Relaxed structures from a DFT study of Cr at the Σ5 (310)[001] symmetric tilt grain boundary in fcc Cu

They can include metastable forms and reference structures, such as a clean host or a free molecule. Learned potentials proposed many of the starting structures, and made any amorphous part.

A slab (CrCu159, net moment 4.6 μB), relaxed in r2SCAN with the first 24 atoms held:
160
Lattice="7.1513 5.6536 0 -7.1513 5.6536 0 0 0 35.08" pbc="T T F"
Cu -0.896 1.426 16.55
Cu -4.472 7.081 16.55
Cu -0.896 7.08 16.55
Cu 2.679 7.08 16.55
Cu -2.684 3.153 16.962
Cu 0.891 3.153 16.962
Cu -2.684 8.807 16.962
Cu 0.891 8.807 16.962
Cu 0.891 0.918 18.105
Cu -4.472 4.739 18.09
Cu -0.896 4.739 18.09
Cu 2.679 4.74 18.09
Cu -2.684 6.572 18.105
Cu 0.891 6.572 18.105
Cu 4.467 6.572 18.105
Cu -0.896 10.393 18.09
Cu -2.684 3.146 19.253
Cu 0.891 3.147 19.253
Cu -2.684 8.8 19.253
Cu 0.891 8.8 19.253
Cu -0.896 1.416 19.671
Cu -4.472 7.071 19.671
Cu -0.896 7.07 19.671
Cu 2.679 7.07 19.671
Cu -4.533 4.785 6.471
Cu -0.822 4.784 6.471
Cu 2.654 4.878 6.497
Cu -0.858 10.533 6.497
Cr -2.678 6.63 6.715
Cu 0.929 0.872 6.99
Cu 0.867 6.525 6.991
Cu 4.473 6.512 7.001
Cu -0.879 2.532 7.485
Cu 2.618 2.61 7.514
Cu 2.674 8.186 7.485
Cu -0.821 8.265 7.514
Cu -2.678 4.224 7.961
Cu 4.474 4.209 7.984
Cu 0.883 4.247 8.059
Cu 0.913 9.901 8.059
Cu -4.441 5.984 8.604
Cu -0.916 5.984 8.605
Cu 2.683 5.973 8.638
Cu 6.263 5.972 8.638
Cu 0.89 2.017 9.208
Cu -2.679 7.682 9.169
Cu 0.904 7.671 9.208
Cu 4.473 7.676 9.19
Cu -4.454 3.709 9.747
Cu -0.905 3.71 9.747
Cu 2.687 3.714 9.769
Cu -0.894 9.367 9.768
Cu -6.247 5.394 10.32
Cu -2.68 5.393 10.292
Cu 0.888 5.394 10.319
Cu 4.472 5.389 10.309
Cu -0.896 1.434 10.887
Cu -4.461 7.088 10.875
Cu -0.898 7.087 10.875
Cu 2.688 7.087 10.887
Cu -2.68 3.132 11.454
Cu 0.892 3.133 11.456
Cu -2.68 8.784 11.456
Cu 0.899 8.786 11.456
Cu -4.463 4.827 12.016
Cu -0.898 4.827 12.016
Cu 2.684 4.828 12.023
Cu -0.893 10.482 12.023
Cu 0.898 0.863 12.577
Cu -2.681 6.513 12.574
Cu 0.892 6.516 12.577
Cu 4.471 6.515 12.581
Cu -0.894 2.562 13.146
Cu 2.682 2.561 13.142
Cu -0.894 8.215 13.142
Cu 2.683 8.216 13.146
Cu -2.683 4.26 13.72
Cu 0.891 4.262 13.718
Cu 4.469 4.261 13.72
Cu 0.895 9.915 13.718
Cu -4.47 5.954 14.284
Cu -0.897 5.954 14.284
Cu 2.679 5.955 14.286
Cu 6.257 5.954 14.286
Cu 0.893 1.977 14.824
Cu -2.683 7.63 14.823
Cu 0.891 7.631 14.824
Cu 4.468 7.63 14.826
Cu -4.472 3.718 15.405
Cu -0.896 3.718 15.404
Cu 2.679 3.717 15.403
Cu -0.895 9.371 15.402
Cu -6.259 5.379 16.006
Cu -2.684 5.379 16.006
Cu 0.892 5.379 16.006
Cu 4.468 5.379 16.006
Cu -6.26 5.373 20.2
Cu -2.685 5.373 20.2
Cu 0.891 5.373 20.2
Cu 4.467 5.373 20.199
Cu -4.472 3.713 20.801
Cu -0.897 3.713 20.801
Cu 2.679 3.713 20.801
Cu -0.896 9.366 20.802
Cu 0.892 1.97 21.393
Cu -2.683 7.623 21.393
Cu 0.892 7.623 21.393
Cu 4.468 7.623 21.393
Cu -4.47 5.945 21.931
Cu -0.894 5.944 21.932
Cu 2.682 5.944 21.932
Cu 6.257 5.945 21.932
Cu -2.682 4.255 22.488
Cu 0.894 4.255 22.488
Cu 4.47 4.256 22.488
Cu 0.894 9.909 22.488
Cu -0.894 2.56 23.066
Cu 2.682 2.56 23.066
Cu -0.894 8.214 23.066
Cu 2.682 8.214 23.066
Cu 0.894 0.86 23.636
Cu -2.682 6.513 23.636
Cu 0.894 6.513 23.637
Cu 4.469 6.513 23.637
Cu -4.47 4.822 24.195
Cu -0.894 4.822 24.195
Cu 2.681 4.822 24.195
Cu -0.894 10.476 24.195
Cu -2.682 3.127 24.762
Cu 0.894 3.127 24.762
Cu -2.682 8.781 24.762
Cu 0.894 8.781 24.762
Cu -0.893 1.441 25.332
Cu -4.469 7.095 25.332
Cu -0.893 7.095 25.332
Cu 2.682 7.095 25.332
Cu -6.257 5.412 25.892
Cu -2.682 5.412 25.892
Cu 0.894 5.412 25.892
Cu 4.47 5.412 25.892
Cu -4.468 3.712 26.442
Cu -0.892 3.712 26.442
Cu 2.683 3.712 26.442
Cu -0.892 9.366 26.442
Cu 0.897 1.958 27.066
Cu -2.679 7.611 27.066
Cu 0.897 7.611 27.066
Cu 4.472 7.611 27.066
Cu -4.468 5.944 27.606
Cu -0.892 5.944 27.606
Cu 2.683 5.944 27.606
Cu 6.259 5.944 27.606
Cu -2.679 4.256 28.079
Cu 0.897 4.256 28.079
Cu 4.472 4.256 28.079
Cu 0.897 9.91 28.079
Cu -0.892 2.603 28.58
Cu 2.684 2.603 28.58
Cu -0.892 8.257 28.58
Cu 2.684 8.257 28.58

A slab (CrCu160, net moment 4.7 μB), relaxed in r2SCAN with the first 24 atoms held:
161
Lattice="7.1513 5.6536 0 -7.1513 5.6536 0 0 0 35.08" pbc="T T F"
Cu -0.896 1.426 16.55
Cu -4.472 7.081 16.55
Cu -0.896 7.08 16.55
Cu 2.679 7.08 16.55
Cu -2.684 3.153 16.962
Cu 0.891 3.153 16.962
Cu -2.684 8.807 16.962
Cu 0.891 8.807 16.962
Cu 0.891 0.918 18.105
Cu -4.472 4.739 18.09
Cu -0.896 4.739 18.09
Cu 2.679 4.74 18.09
Cu -2.684 6.572 18.105
Cu 0.891 6.572 18.105
Cu 4.467 6.572 18.105
Cu -0.896 10.393 18.09
Cu -2.684 3.146 19.253
Cu 0.891 3.147 19.253
Cu -2.684 8.8 19.253
Cu 0.891 8.8 19.253
Cu -0.896 1.416 19.671
Cu -4.472 7.071 19.671
Cu -0.896 7.07 19.671
Cu 2.679 7.07 19.671
Cu -4.465 4.873 6.498
Cu -0.889 4.874 6.497
Cu 2.686 4.873 6.497
Cu -0.889 10.526 6.497
Cu 0.899 0.873 7.001
Cu -2.677 6.527 7.001
Cu 0.899 6.527 7.001
Cu 4.474 6.526 7.001
Cu -0.889 2.56 7.477
Cu 2.686 2.56 7.477
Cu -0.889 8.213 7.478
Cu 2.686 8.213 7.478
Cu -2.677 4.226 8.013
Cu 0.899 4.226 8.012
Cu 4.474 4.226 8.012
Cu 0.899 9.88 8.013
Cu -4.466 5.981 8.636
Cu -0.89 5.981 8.636
Cu 2.686 5.98 8.636
Cu 6.261 5.981 8.636
Cu 0.897 2.027 9.193
Cu -2.679 7.681 9.194
Cu 0.897 7.681 9.194
Cu 4.473 7.681 9.194
Cu -4.467 3.709 9.751
Cu -0.891 3.709 9.75
Cu 2.684 3.709 9.75
Cu -0.891 9.363 9.751
Cu -6.255 5.392 10.313
Cu -2.679 5.392 10.312
Cu 0.896 5.392 10.312
Cu 4.472 5.392 10.312
Cu -0.891 1.436 10.885
Cu -4.467 7.09 10.885
Cu -0.892 7.089 10.884
Cu 2.685 7.089 10.884
Cu -2.68 3.132 11.454
Cu 0.896 3.132 11.454
Cu -2.68 8.786 11.454
Cu 0.896 8.786 11.454
Cu -4.467 4.827 12.018
Cu -0.892 4.827 12.017
Cu 2.684 4.827 12.017
Cu -0.892 10.48 12.018
Cu 0.895 0.862 12.579
Cu -2.68 6.516 12.578
Cu 0.895 6.516 12.578
Cu 4.471 6.516 12.578
Cu -0.893 2.562 13.146
Cu 2.682 2.562 13.146
Cu -0.893 8.215 13.145
Cu 2.683 8.216 13.145
Cu -2.682 4.261 13.719
Cu 0.893 4.261 13.719
Cu 4.469 4.261 13.719
Cu 0.894 9.915 13.718
Cu -4.471 5.954 14.285
Cu -0.895 5.954 14.284
Cu 2.68 5.954 14.284
Cu 6.256 5.954 14.284
Cu 0.892 1.977 14.825
Cu -2.683 7.631 14.824
Cu 0.892 7.63 14.824
Cu 4.467 7.631 14.824
Cu -4.472 3.717 15.404
Cu -0.896 3.718 15.404
Cu 2.679 3.718 15.404
Cu -0.896 9.371 15.403
Cu -6.259 5.379 16.005
Cu -2.684 5.379 16.006
Cu 0.893 5.379 16.006
Cu 4.468 5.379 16.006
Cu -6.261 5.373 20.202
Cu -2.685 5.373 20.2
Cu 0.891 5.373 20.202
Cu 4.466 5.373 20.2
Cu -4.473 3.712 20.803
Cu -0.897 3.711 20.802
Cu 2.679 3.712 20.802
Cu -0.896 9.366 20.802
Cu 0.892 1.97 21.39
Cu -2.683 7.623 21.393
Cu 0.892 7.623 21.394
Cu 4.467 7.623 21.393
Cu -4.469 5.945 21.933
Cu -0.894 5.945 21.93
Cu 2.681 5.945 21.929
Cu 6.255 5.944 21.932
Cu -2.682 4.255 22.487
Cu 0.893 4.253 22.489
Cu 4.469 4.255 22.488
Cu 0.893 9.909 22.49
Cu -0.894 2.559 23.067
Cu 2.681 2.559 23.067
Cu -0.892 8.213 23.068
Cu 2.679 8.213 23.069
Cu 0.894 0.86 23.631
Cu -2.68 6.513 23.636
Cu 0.893 6.509 23.641
Cu 4.467 6.513 23.637
Cu -4.469 4.823 24.196
Cu -0.892 4.822 24.19
Cu 2.679 4.822 24.19
Cu -0.896 10.476 24.195
Cu -2.684 3.125 24.759
Cu 0.894 3.124 24.767
Cu -2.681 8.779 24.759
Cu 0.893 8.781 24.767
Cu -0.897 1.439 25.334
Cu -4.466 7.093 25.334
Cu -0.888 7.088 25.333
Cu 2.675 7.088 25.332
Cu -6.258 5.409 25.885
Cu -2.68 5.41 25.89
Cu 0.893 5.397 25.908
Cu 4.467 5.409 25.89
Cu -4.472 3.712 26.439
Cu -0.9 3.718 26.441
Cu 2.691 3.718 26.441
Cu -0.891 9.365 26.44
Cu 0.896 1.983 27.043
Cu -2.664 7.615 27.055
Cu 0.896 7.61 27.067
Cu 4.455 7.614 27.055
Cu -4.442 5.94 27.623
Cu -0.888 5.94 27.615
Cu 2.678 5.941 27.615
Cu 6.232 5.94 27.623
Cu 0.896 4.234 28.116
Cu -2.681 4.258 28.084
Cu 4.472 4.258 28.084
Cu 0.895 9.907 28.106
Cu -0.926 2.595 28.595
Cu 2.717 2.594 28.595
Cu -0.891 8.262 28.587
Cu 2.682 8.263 28.585
Cr 0.894 0.886 29.411

A slab (CrCu159, net moment 4.5 μB), relaxed in r2SCAN with the first 24 atoms held:
160
Lattice="7.1513 5.6536 0 -7.1513 5.6536 0 0 0 35.08" pbc="T T F"
Cu -0.896 1.426 16.55
Cu -4.472 7.081 16.55
Cu -0.896 7.08 16.55
Cu 2.679 7.08 16.55
Cu -2.684 3.153 16.962
Cu 0.891 3.153 16.962
Cu -2.684 8.807 16.962
Cu 0.891 8.807 16.962
Cu 0.891 0.918 18.105
Cu -4.472 4.739 18.09
Cu -0.896 4.739 18.09
Cu 2.679 4.74 18.09
Cu -2.684 6.572 18.105
Cu 0.891 6.572 18.105
Cu 4.467 6.572 18.105
Cu -0.896 10.393 18.09
Cu -2.684 3.146 19.253
Cu 0.891 3.147 19.253
Cu -2.684 8.8 19.253
Cu 0.891 8.8 19.253
Cu -0.896 1.416 19.671
Cu -4.472 7.071 19.671
Cu -0.896 7.07 19.671
Cu 2.679 7.07 19.671
Cu -4.465 4.873 6.498
Cu -0.89 4.873 6.497
Cu 2.686 4.873 6.498
Cu -0.89 10.527 6.497
Cu 0.898 0.873 7.001
Cu -2.677 6.527 7.001
Cu 0.898 6.527 7.001
Cu 4.474 6.527 7.001
Cu -0.89 2.56 7.477
Cu 2.686 2.56 7.477
Cu -0.889 8.213 7.477
Cu 2.686 8.213 7.477
Cu -2.677 4.226 8.012
Cu 0.898 4.226 8.012
Cu 4.474 4.226 8.012
Cu 0.898 9.88 8.012
Cu -4.466 5.981 8.636
Cu -0.89 5.981 8.636
Cu 2.685 5.981 8.636
Cu 6.261 5.981 8.636
Cu 0.897 2.027 9.193
Cu -2.679 7.681 9.193
Cu 0.897 7.681 9.193
Cu 4.473 7.681 9.193
Cu -4.467 3.709 9.75
Cu -0.892 3.709 9.751
Cu 2.684 3.709 9.75
Cu -0.891 9.363 9.75
Cu -6.255 5.392 10.312
Cu -2.68 5.392 10.312
Cu 0.896 5.392 10.312
Cu 4.472 5.392 10.312
Cu -0.892 1.436 10.884
Cu -4.467 7.089 10.884
Cu -0.892 7.089 10.884
Cu 2.684 7.089 10.884
Cu -2.68 3.132 11.454
Cu 0.896 3.132 11.454
Cu -2.68 8.786 11.454
Cu 0.896 8.786 11.454
Cu -4.468 4.827 12.017
Cu -0.892 4.827 12.018
Cu 2.683 4.827 12.017
Cu -0.892 10.48 12.018
Cu 0.895 0.862 12.578
Cu -2.68 6.516 12.579
Cu 0.895 6.515 12.578
Cu 4.471 6.516 12.578
Cu -0.893 2.562 13.145
Cu 2.683 2.562 13.145
Cu -0.893 8.215 13.145
Cu 2.682 8.216 13.145
Cu -2.683 4.261 13.718
Cu 0.893 4.261 13.718
Cu 4.469 4.261 13.718
Cu 0.893 9.914 13.718
Cu -4.471 5.954 14.284
Cu -0.895 5.954 14.285
Cu 2.68 5.954 14.284
Cu 6.256 5.954 14.285
Cu 0.892 1.977 14.824
Cu -2.683 7.631 14.825
Cu 0.892 7.631 14.824
Cu 4.468 7.631 14.825
Cu -4.472 3.718 15.404
Cu -0.896 3.718 15.404
Cu 2.679 3.718 15.404
Cu -0.896 9.371 15.403
Cu -6.259 5.379 16.006
Cu -2.684 5.379 16.006
Cu 0.892 5.379 16.006
Cu 4.468 5.379 16.006
Cu -6.257 5.374 20.198
Cu -2.682 5.372 20.201
Cu 0.888 5.372 20.201
Cu 4.463 5.374 20.198
Cu -4.47 3.713 20.801
Cu -0.897 3.709 20.804
Cu 2.677 3.713 20.802
Cu -0.896 9.37 20.797
Cu 0.894 1.969 21.393
Cu -2.682 7.624 21.392
Cu 0.892 7.624 21.393
Cu 4.467 7.622 21.393
Cu -4.463 5.945 21.932
Cu -0.894 5.941 21.935
Cu 2.674 5.945 21.932
Cu 6.257 5.948 21.927
Cu -2.677 4.251 22.493
Cu 0.889 4.251 22.493
Cu 4.467 4.26 22.481
Cu 0.896 9.915 22.481
Cu -0.894 2.554 23.073
Cu 2.683 2.562 23.066
Cu -0.894 8.217 23.059
Cu 2.681 8.215 23.066
Cu 0.901 0.861 23.635
Cu -2.672 6.512 23.641
Cu 0.883 6.511 23.641
Cu 4.462 6.514 23.635
Cu -4.456 4.823 24.193
Cu -0.895 4.814 24.21
Cu 2.668 4.823 24.193
Cu -0.895 10.486 24.181
Cu -2.677 8.792 24.744
Cu 0.889 8.792 24.744
Cu -2.68 3.116 24.774
Cu 0.891 3.116 24.775
Cu -0.893 1.426 25.342
Cu -4.449 7.094 25.328
Cu -0.893 7.099 25.344
Cu 2.661 7.094 25.329
Cu -6.237 5.417 25.88
Cu -2.651 5.409 25.915
Cu 0.864 5.408 25.915
Cu 4.45 5.417 25.88
Cu -4.468 3.706 26.425
Cu 2.684 3.706 26.426
Cu -0.892 9.408 26.421
Cu -0.892 3.685 26.459
Cu -2.646 7.68 27.043
Cu 0.865 7.681 27.042
Cu 0.92 1.914 27.088
Cu 4.449 7.568 27.087
Cu 6.259 5.942 27.621
Cu -4.388 5.954 27.598
Cu 2.605 5.954 27.597
Cr -0.892 5.939 27.893
Cu -2.757 4.155 28.093
Cu 0.975 4.155 28.094
Cu 4.418 4.327 28.077
Cu 0.951 9.981 28.077
Cu -0.892 2.616 28.589
Cu 2.755 2.562 28.592
Cu 2.614 8.216 28.591
Cu -0.891 8.466 28.612

A slab (CrCu159, net moment 4.7 μB), relaxed in r2SCAN with the first 24 atoms held:
160
Lattice="7.1513 5.6536 0 -7.1513 5.6536 0 0 0 35.08" pbc="T T F"
Cu -0.896 1.426 16.55
Cu -4.472 7.081 16.55
Cu -0.896 7.08 16.55
Cu 2.679 7.08 16.55
Cu -2.684 3.153 16.962
Cu 0.891 3.153 16.962
Cu -2.684 8.807 16.962
Cu 0.891 8.807 16.962
Cu 0.891 0.918 18.105
Cu -4.472 4.739 18.09
Cu -0.896 4.739 18.09
Cu 2.679 4.74 18.09
Cu -2.684 6.572 18.105
Cu 0.891 6.572 18.105
Cu 4.467 6.572 18.105
Cu -0.896 10.393 18.09
Cu -2.684 3.146 19.253
Cu 0.891 3.147 19.253
Cu -2.684 8.8 19.253
Cu 0.891 8.8 19.253
Cu -0.896 1.416 19.671
Cu -4.472 7.071 19.671
Cu -0.896 7.07 19.671
Cu 2.679 7.07 19.671
Cu -4.465 4.873 6.498
Cu -0.89 4.873 6.498
Cu 2.686 4.873 6.498
Cu -0.889 10.527 6.498
Cu 0.899 0.873 7.001
Cu -2.677 6.527 7.001
Cu 0.898 6.527 7.001
Cu 4.474 6.527 7.001
Cu -0.889 2.56 7.478
Cu 2.686 2.56 7.477
Cu -0.889 8.213 7.478
Cu 2.686 8.213 7.477
Cu -2.677 4.226 8.013
Cu 0.898 4.226 8.013
Cu 4.474 4.226 8.013
Cu 0.898 9.88 8.013
Cu -4.466 5.981 8.636
Cu -0.89 5.981 8.636
Cu 2.685 5.981 8.636
Cu 6.261 5.981 8.636
Cu 0.897 2.027 9.194
Cu -2.679 7.681 9.193
Cu 0.897 7.681 9.193
Cu 4.473 7.681 9.194
Cu -4.467 3.709 9.751
Cu -0.891 3.709 9.751
Cu 2.684 3.709 9.751
Cu -0.891 9.363 9.751
Cu -6.255 5.392 10.312
Cu -2.68 5.392 10.312
Cu 0.896 5.392 10.312
Cu 4.472 5.392 10.312
Cu -0.891 1.436 10.884
Cu -4.467 7.089 10.884
Cu -0.891 7.089 10.884
Cu 2.684 7.089 10.884
Cu -2.68 3.132 11.454
Cu 0.896 3.132 11.454
Cu -2.68 8.786 11.454
Cu 0.896 8.786 11.454
Cu -4.468 4.827 12.018
Cu -0.892 4.827 12.018
Cu 2.683 4.827 12.018
Cu -0.892 10.48 12.018
Cu 0.895 0.862 12.579
Cu -2.681 6.516 12.579
Cu 0.895 6.515 12.579
Cu 4.471 6.516 12.579
Cu -0.893 2.562 13.145
Cu 2.683 2.562 13.145
Cu -0.893 8.216 13.145
Cu 2.682 8.215 13.145
Cu -2.682 4.261 13.719
Cu 0.893 4.261 13.719
Cu 4.469 4.261 13.719
Cu 0.893 9.914 13.718
Cu -4.471 5.954 14.285
Cu -0.896 5.954 14.285
Cu 2.68 5.954 14.285
Cu 6.256 5.954 14.284
Cu 0.892 1.977 14.824
Cu -2.683 7.631 14.825
Cu 0.892 7.631 14.825
Cu 4.468 7.63 14.825
Cu -4.472 3.718 15.404
Cu -0.896 3.718 15.404
Cu 2.679 3.718 15.404
Cu -0.896 9.371 15.404
Cu -6.259 5.379 16.006
Cu -2.684 5.379 16.006
Cu 0.892 5.379 16.006
Cu 4.468 5.379 16.005
Cu -6.26 5.373 20.201
Cu -2.685 5.373 20.199
Cu 0.891 5.373 20.2
Cu 4.466 5.373 20.2
Cu -4.472 3.713 20.802
Cu -0.897 3.712 20.802
Cu 2.679 3.712 20.802
Cu -0.896 9.367 20.801
Cu 0.892 1.97 21.393
Cu -2.683 7.624 21.392
Cu 0.892 7.624 21.392
Cu 4.468 7.623 21.392
Cu -4.469 5.945 21.932
Cu -0.894 5.944 21.931
Cu 2.681 5.945 21.932
Cu 6.257 5.943 21.932
Cu -2.681 4.255 22.488
Cu 0.893 4.255 22.488
Cu 4.47 4.255 22.49
Cu 0.893 9.909 22.49
Cu -0.894 2.558 23.068
Cu 2.683 2.56 23.066
Cu -0.894 8.215 23.065
Cu 2.681 8.214 23.066
Cu 0.892 0.858 23.635
Cu -2.68 6.516 23.635
Cu 0.891 6.516 23.635
Cu 4.471 6.511 23.635
Cu -4.468 4.822 24.193
Cu -0.895 4.821 24.196
Cu 2.679 4.822 24.193
Cu -0.894 10.473 24.203
Cu -2.68 3.121 24.761
Cu 0.891 3.122 24.761
Cu -2.679 8.785 24.767
Cu 0.89 8.785 24.767
Cu -0.893 1.431 25.338
Cu -4.467 7.095 25.328
Cu -0.894 7.103 25.333
Cu 2.68 7.095 25.328
Cu -6.252 5.415 25.889
Cu -2.678 5.41 25.886
Cu 0.891 5.41 25.886
Cu 4.465 5.414 25.889
Cu -4.457 3.711 26.435
Cu -0.892 3.693 26.438
Cu 2.673 3.711 26.435
Cu -0.892 9.36 26.484
Cu 0.904 1.948 27.077
Cu -2.66 7.626 27.062
Cu 0.877 7.626 27.061
Cu 4.465 7.601 27.077
Cu -0.892 5.92 27.58
Cu 6.259 5.931 27.624
Cu -4.434 5.96 27.601
Cu 2.65 5.96 27.601
Cu -2.678 4.247 28.08
Cu 0.895 4.247 28.08
Cu 4.431 4.294 28.069
Cu 0.938 9.948 28.069
Cu -0.892 2.595 28.581
Cu 2.711 2.607 28.582
Cu 2.658 8.261 28.582
Cr -0.891 8.244 28.882
